Simulation summary

CuAuRe2O8 [I-4] | DFT-PBE (remark: doubtful: it includes the strain energy of another functional's geometry) | formation energy per atom: -1.10 eV atom⁻¹
SrAl2ZrO6 [Imm2] | SevenNet-0 (machine-learned potential) | formation energy per atom: -3.06 eV atom⁻¹
VPtSi [F-43m] | DFT (LDA) | formation energy per atom: -0.43 eV atom⁻¹
NaCuH2O2 [C2] | DFT-PBEsol | formation energy per atom: -0.97 eV atom⁻¹
BaFeO3 [Pm-3m], ferromagnetic configuration | DFT (r2SCAN) | formation energy per atom: -2.19 eV atom⁻¹
Cs2VPbI6 [Fm-3m] | DFT-PBE (remark: doubtful: it includes the strain energy of another functional's geometry) | formation energy per atom: -1.03 eV atom⁻¹
hafnium(IV) silicate [P321] | DFT (LDA) (remark: doubtful: it includes the strain energy of another functional's geometry) | formation energy per atom: -3.30 eV atom⁻¹ [experimental value: HfSiO4 (hafnon (zircon structure), I41/amd): formation enthalpy = -2050.6 kJ/mol, or -3.5422 eV/atom (298 K, drop solution calorimetry)]
Ni3Ag3In2 [Pm] | DFT-PBE | formation energy per atom: 0.06 eV atom⁻¹
Pb3Sn2S4Se [Cm] | DFT-PBEsol (remark: doubtful) | formation energy per atom: -0.56 eV atom⁻¹
In2GaP3 [I-4m2] | MACE-MPA-0 (machine-learned potential) | formation energy per atom: -0.28 eV atom⁻¹
InAlSb2 [Ima2] | DFT-PBEsol | formation energy per atom: -0.08 eV atom⁻¹
Lu2Zn17 [R-3m] | MS2 (remark: doubtful: it includes the strain energy of another functional's geometry) | formation energy per atom: -0.21 eV atom⁻¹
Nb6AlAs [Pm-3] | DFT-PBE (remark: doubtful: it includes the strain energy of another functional's geometry) | formation energy per atom: -0.28 eV atom⁻¹
Na4Zn2CS2 [P4/mmm] | PET-OMat-S (machine-learned potential) | formation energy per atom: -0.04 eV atom⁻¹
HfZrSi2O8 [Pmm2] | DFT (LDA) (remark: doubtful: it includes the strain energy of another functional's geometry) | formation energy per atom: -3.09 eV atom⁻¹
Ga4AlPAs4 [R3m] | DFT-PBE | formation energy per atom: -0.40 eV atom⁻¹
Co2AgAl2 [I4/mmm] | SevenNet-l3i5 (machine-learned potential) (remark: doubtful: it relaxed to a cell whose proportions differ from the given one's by over 8%) | formation energy per atom: -0.32 eV atom⁻¹
GeSSe [P3m1] | DFT (LDA) (remark: doubtful: it includes the strain energy of another functional's geometry) | formation energy per atom: -0.24 eV atom⁻¹
Ca2NiReO6 [I4/m] | PBE+U | formation energy per atom: -2.46 eV atom⁻¹
Ni2In-type Mn2Sn [P63/mmc] | DFT (LDA) (remark: doubtful: it includes the strain energy of another functional's geometry) | formation energy per atom: 0.37 eV atom⁻¹
HgGeNP [P-6m2] | PET-MAD-S 1.6 (machine-learned potential) (remark: doubtful: it includes the strain energy of another functional's geometry) | formation energy per atom: 1.30 eV atom⁻¹
Ge2InGaSe5 [P3m1] | DFT (LDA) | formation energy per atom: -0.35 eV atom⁻¹
V2TaNbO8 [Pm], ferromagnetic configuration | r²SCAN+rVV10 (remark: doubtful: it includes the strain energy of another functional's geometry) | formation energy per atom: -2.90 eV atom⁻¹
MnAuP [P-62m] | SCAN (remark: doubtful: it includes the strain energy of another functional's geometry) | formation energy per atom: -0.05 eV atom⁻¹